Task: estimate the r2SCAN+rVV10 result for trimethyl(pyrrolidino)silane adsorbed on bare W(110) (coverage 0.88 per nm², intact).
Answer: total Bader charge summed over the adsorbate atoms, net of nuclear charge -0.09 e and ΔΦ_ads -1.59 eV

Q: What does rev-vdW-DF2 give for TiHI₃ adsorbed on an aluminum-terminated γ-TiAl(110) slab?
A: The q_Bader(ads) is -1.39 e, the work function shift on adsorption at 1 adsorbate per 1.37 nm² is 0.35 eV and the highest-frequency harmonic mode of the adsorbate is 1342 cm⁻¹.

Q: What does r2SCAN+rVV10 give for the SiF₂ adsorption complex on OH-covered amorphous HfO₂, with 6.7 OH groups/nm² (molecular adsorption, coverage 0.84 nm⁻²) (remark: one small patch, and a learned potential made the glass)?
A: The total Bader charge summed over the adsorbate atoms, net of nuclear charge is -0.01 e and the adsorption-induced vacuum level shift is 0.85 eV.

Q: What does rev-vdW-DF2 give for SiBrI₂ adsorbed on C54-TiSi₂(111) with Si termination?
A: The q_Bader(ads) is -0.49 e, the work function shift on adsorption at 1 adsorbate per 1.36 nm² is 0.47 eV and the highest-frequency harmonic mode of the adsorbate is 346 cm⁻¹.